First-principles data

Compound & Space group & Case & Functional & Remark & Result \\
\hline
cubic ordered Mg$_{0.25}$Cd$_{0.75}$Se & P$\bar{4}$3m, no. 215 & Mg$_{\mathrm{Cd}}$, growth conditions most conducive to defect formation & r²SCAN+rVV10 with HSE06 band edges & - & formation energy in the +2 charge state with the Fermi level at the valence band maximum 0.98 eV; formation energy in the 0 charge state with the Fermi level at the valence band maximum 0.02 eV \\
orthorhombic ordered Hg$_{0.25}$Zn$_{0.75}$Te & Pmn2$_1$, no. 31 & Li$_{\mathrm{Hg}}$, growth conditions most conducive to defect formation & r²SCAN+rVV10 with HSE06 band edges & - & energy of defect formation with the Fermi level at the gap centre -0.12 eV \\
NdOs2Si2 & I4/mmm & (001) surface, ending in half a plane of Nd over Si & r²SCAN & - & work function Φ 2.2 eV \\
Pd4Ge & Cmmm & (010) surface, ending in 2 Pd over Ge & r²SCAN & - & work function Φ 4.9 eV \\
monoclinic Ga$_2$S$_3$ & - & P$_{\mathrm{S}}$, site 4a: 0.36 0.41 0.12 & r²SCAN with HSE06 band edges & - & 300 K emission peak width (FWHM) for capture of a CBM electron by the 0 charge state 0.43 eV \\
tetragonal CoNiSi$_4$ & P4/mmm, no. 123 & V$_{\mathrm{Co}}^{0}$, Co-rich conditions & r²SCAN & - & unrelaxed defect formation energy 3.13 eV; ΔM$_{tot}$ 0.0 Bohr magnetons \\
Mo$_{0.75}$Ta$_{0.25}$ & Im$\bar{3}$m, no. 229 & substitutionally disordered alloy & r²SCAN & - & volume 16 Å³ per atom \\
tetragonal ordered Mg$_{0.5}$Zn$_{0.5}$Ir$_2$Ga(0 0 1) surface & P4/mmm, no. 123 & top layer half a plane of MgGa, then 2 Ir & r²SCAN & - & shift of the outer Mg atoms toward the vacuum, relative to the slab midplane -0.09 Å; shift of the outer Ga atoms toward the vacuum, relative to the slab midplane -0.36 Å \\
Mg2ZnN2 & I4/mmm & (211) surface, ending in Mg over N, from the bulk band edges & r²SCAN & - & VBM depth below vacuum 4.2 eV \\
WTeSe & P6$_3$/mmc, no. 194 & substitutionally disordered alloy & r²SCAN+rVV10 & - & volume 23 Å³ per atom \\
orthorhombic Ba$_2$Ge(1 0 0) surface & Pnma, no. 62 & top layer Ba, then Ba and 2 Ge, from the bulk band edges & HSE & The ionisation energy lies outside the usual range, so it may be wrong & conduction band minimum below the vacuum level 1.6 eV \\
tetragonal ordered AgIn$_{0.5}$Ga$_{0.5}$Te$_2$ & I$\bar{4}$, no. 82 & Eu$_{\mathrm{Ag}}$, 2c position, (x, y, z) = (0, 0.5, 0.25), growth chemical potentials minimizing the defect's E$_{form}$ & r²SCAN+rVV10 with HSE06 band edges & further charges may be stable & energy of defect formation with the Fermi level at the gap centre 1.36 eV \\
orthorhombic Sr$_7$In$_3$O$_2$(0 1 0) surface & Cmmm, no. 65 & top layer Sr$_2$O, then SrIn & r²SCAN & - & work function Φ 2.6 eV \\
GaAlN2 & I-42d & - & r²SCAN with HSE06 band edges & - & p-type Fermi-level pinning energy relative to the valence band maximum 0.19 eV; n-type doping limit (E$_{CBM}$ − E$_F$) -0.76 eV \\
calcite-type ScBO$_3$ & - & V$_{\mathrm{O}}^{0}$, O-rich conditions & r²SCAN & - & defect formation enthalpy ΔH$_f$ 6.9 eV \\
monoclinic Ba$_2$Ca(HPO$_4$)$_2$(H$_2$PO$_4$)$_2$(0 1 1) surface & P2$_1$/c, no. 14 & top layer H (out of BaHO$_2$), then BaO$_2$ (out of BaHO$_2$) and HO & r²SCAN & - & surface formation energy 0.4 J/m² \\